[HSE06] TaNbSi3C5 in P3m1, neutral interstitial tantalum, 40-site supercell, all Δμ = 0 relative to the elemental phases (remark: doubtful: it includes the strain energy of another functional's geometry): formation energy E_f = 4.17 eV
[OFR2] CdHgSSe in Pm, gold substituting for cadmium (site 1 of 2), on 1 of 8 sublattice sites (remark: doubtful: it includes the strain energy of another functional's geometry): substitution energy = 2.25 eV
[LDA] layered perovskite Sr2RuO4 in I4/mmm: N(E) within ~0.4 eV of E_F = 0.472 states/eV per atom
[EAM (force field)] Fe2CuCo2Pt4 in C2/m: cell volume per atom = 12.6 Å3/atom
[HSE06] Sc5BiTe4 in Immm, (010) surface, film thickness 11.7 Å: computed bandgap = 0.00 eV
[HSE06] Li4UO5 in I4/m, (110) surface, 4.7 Å film: electron affinity = 2.09 eV
[r²SCAN] Cu3AgZn2Si2S8 in P1: computed bandgap = 1.75 eV
[HSEsol] Zr2PbC in P63/mmc, (11-20) surface, film thickness 6.7 Å: WF = 3.31 eV
[PBEsol] CaMg3O8 in R-3: effective mass of electrons = 1.60 m_e
[LDA] InAl3BAs5 in R3m, (11-20) surface, film thickness 5.9 Å: ionization potential = 4.88 eV
[r2SCAN+rVV10] V6FeIr in Pm-3: formation energy = -0.31 eV/atom
[r2SCAN+SOC] Pd3Ag2Sn in P2/m, platinum substituting for palladium (next to 6 Ag, 4 Pd and 2 Sn), on 1 of 12 sublattice sites (remark: doubtful: it includes the strain energy of another functional's geometry): substitution energy = 0.22 eV
[r2SCAN+D3(BJ)+SOC] BaCaSb in P4/nmm, (100) surface, film thickness 9.9 Å: WF = 2.72 eV
[r²SCAN] ZrTaIr2 in P4/mmm, Ru substituting for Ir, 1 in 16: unit-cell edge length a = 3.002 Å, lattice constant c = 7.476 Å, average distance from the dopant site to its 12 nearest neighbors = 2.886 Å, per-atom volume change ΔV/V_0 = 0.211 %
[HSE06] Rh5Cu in C2/m, (110) surface, film thickness 10.2 Å: WF = 4.44 eV
[PBEsol] Ag3AsS4 in Pmn21, (100) surface, film thickness 15.5 Å: computed bandgap = 0.81 eV
[PBEsol] Cd8Zr3TiO16 in P2: cell volume per atom = 13.9 Å3/atom
[r²SCAN] InAl5N3P3 in P3m1, neutral interstitial nitrogen, 48-site supercell, all Δμ = 0 relative to the elemental phases: formation energy E_f = -0.93 eV
[EAM (force field)] Ag12CuAu in Cmmm: Voigt–Reuss–Hill shear modulus = 32.64 GPa, aggregate Young's modulus Y (VRH) = 88.97 GPa, highest Gamma-point phonon wavenumber of the calculated cell = 176.4 cm^-1, mixing energy relative to Ag6Cu and Ag6Au in the I4/mmm structure = -6.239 meV atom⁻¹, Poisson's ratio ν_H in the Hill approximation = 0.363, polycrystalline P-wave velocity = 3.710 km/s
[PBEsol] Zn3BN3 in P4/mmm: 589 nm reflectivity = 18.94 %, refractive index at 589 nm = 2.532, k at 589 nm = 0.142, refractive index at 193 nm = 2.526, k at 193 nm = 1.570
[HSE06] Cs2TeCl4I2 in I4/mmm: computed bandgap = 2.48 eV
[vdW-DF2] Hf2CN in Pmm2: N(E) within ~0.4 eV of E_F = 0.210 states/eV per atom
[r2SCAN+rVV10] In2Al5P4As3 in R3m, neutral phosphorus-on-aluminum antisite (site 1 of 5), 42-site supercell, all Δμ = 0 relative to the elemental phases (remark: doubtful: it includes the strain energy of another functional's geometry): formation energy E_f = 3.22 eV
[vdW-DF2] LiSnBr3 in Cmc21: hole effective mass (harmonic mean over directions) = 4.311 m_e